{"compound": "orthorhombic K5Ba2MnSi2", "space_group": "Amm2, no. 38", "method": "r²SCAN", "volume [Å³/atom]": 51.7}
{"compound": "orthorhombic Rh5Ga2Sn", "space_group": "Pbam, no. 55", "method": "r²SCAN", "volume [Å³/atom]": 14.6}